Simulation summary

Formula  System  Theory  Remark  Result
reaction cod* → cyclo[CCH2CH2CHCHCH2CH2CH]* + H* on Ir(211)  cod: 1,5-cyclooctadiene  RPBE//rev-vdW-DF2  -  activation energy from the adsorbed reactant 0.65 eV; transition-state level on the energy profile, with the gas-phase reactant as zero -0.85 eV
β-Si3N4(0001) with 6.0 OH and 6.0 NH per nm²  dimethylbis(methylcyclopentadienyl)hafnium adsorbed, 1.50 nm² cell  transition-state theory on HSE06-D3(BJ)//r²SCAN+rVV10  not checked against measurements; the slab has a lower form  Ea(molecular desorption, 250 °C) in the Arrhenius rate law 0.73 eV; log10 of the molecular desorption rate constant in s⁻¹ at 150 °C 9.2; log10 of the molecular desorption rate constant in s⁻¹ at 250 °C 10.9; log10 of the molecular desorption rate constant in s⁻¹ at 350 °C 12.0; log10 of the molecular desorption rate constant in s⁻¹ at 450 °C 12.8
O at the Σ13 (510)[001] symmetric tilt grain boundary in bcc Mo  one solute atom per 0.76 nm²  r2SCAN  this method missed its lab check  lowest segregation energy, referenced to an interstitial site in bulk Mo (negative values favour segregation) -2.62 eV
bare TiN(100) slab  reaction AlHMe2 → C2H6Al* + H* (by C-H scission, with the H going to the surface's N; AlHMe2 = hydridodimethylaluminium), 1.16 nm² cell, gas at 10 Pa  transition-state theory on optB88-vdW//r²SCAN+rVV10  r2SCAN+rVV10 missed its lab check on sticking probabilities; with estimated vibrations  log10 k_fwd (k_fwd in s⁻¹, adsorbed reactant) at 250 °C -1.5
4H-SiC  native C interstitial, net spin 1 μB at charge -1 and 0 μB at charge -2  HISS  -  generalized coordinate change ΔQ, charge states -1/-2 1.16 amu^½ Å; max. atomic displacement, -1/-2 0.14 Å
a-InZnO (In:Zn = 1:1)  O atom (neighbours In at 2.07 Å (which has 5 O), In at 2.09 Å (5 O), Zn at 2.27 Å (5 O)), defect-free, quenched sample 3, 1 eV broadening, energy scale calibrated to ZnO's measured peak  LAK with a full core hole on r²SCAN geometries  such values missed their lab check; a learned potential made the glass  E_onset (O K-edge, σ = 0.25 Mb) 530.74 eV; centroid energy of the O K-edge absorption spectrum between 528 and 548 eV 538.13 eV; energy position of peak 1 of 4 in the O K-edge X-ray absorption near-edge structure 532.2 eV; O K-edge absorption peak energy (2nd of 4 peaks) 535.3 eV; oxygen K-edge NEXAFS peak position (3rd peak out of 4) 539.3 eV; O K-edge NEXAFS peak position (4th of 4) 544.6 eV
amorphous TiO2 film surface with an areal OH density of 4.1/nm²  reaction [C6H6N]* + Ru(tmm)(CO)3 → [C6H6N]Ru(tmm)(CO)2* + CO (Ru(tmm)(CO)3 = tricarbonyl(trimethylenemethane)ruthenium) at a full inhibitor layer of aniline (bound by aniline + OH* → C6H6N* + H2O; 2.7 per nm²), less one molecule per cell,, 1.46 nm² cell, gas at 10 Pa  transition-state theory on rev-vdW-DF2//r²SCAN+rVV10  not checked against measurements; from a constrained structure, not a true saddle; one patch of a glass that a learned potential made; with estimated vibrations  log10 k_fwd (k_fwd in s⁻¹, adsorbed reactant) at 250 °C -4.8
SiF2CH3* → CH3* + SiF2* over the Si-terminated (011) facet of IrSi (b < a < c)  -  rev-vdW-DF2  not checked against measurements  ΔE_rxn (species adsorbed separately) -0.55 eV